r2SCAN meta-GGA run on YScAg2Sn2 (P3m1) finished: volume = 22.6 Å³ per atom